r²SCAN on HSE06 geometries run on monoclinic ZrO2, Au_Zr center, charge +2, spin 1/2, about C1 symmetry, nucleus: Zr with 7 O at 2.03 to 2.28 Å, 2.17 Å from the atom with the most spin finished: ⁹¹Zr quadrupole coupling constant CQ = -22.4 MHz, atomic spin population (Voronoi partitioning) = -0.013 electrons
PBEsol on HSE06 geometries run on ZrSiO4 [I41/amd], F on O's site next to a vacancy of O, charge 0, spin 1/2, about Cs symmetry, nucleus: Zr with 7 O at 2.08 to 2.29 Å and 1 F at 2.09 Å, 4.37 Å from the atom with the most spin (remark: not checked against measurements; this charge is never the stable one) finished: ⁹¹Zr quadrupole coupling constant CQ = -20.6 MHz
r²SCAN on HSE06 geometries run on ordered Hf0.5Zr0.5O2 [Pc, no. 7], (Sc_Hf–La_Hf) defect complex, polar orthorhombic phase, Hf and Zr in alternate (001) planes, charge -1, spin 1/2, about C1 symmetry, nucleus: Zr with 7 O at 2.03 to 2.30 Å, 3.96 Å from the atom with the most spin (remark: this charge is never the stable one) finished: ⁹¹Zr quadrupole coupling constant CQ = 23.4 MHz, atomic spin population (Voronoi partitioning) = 0.009 electrons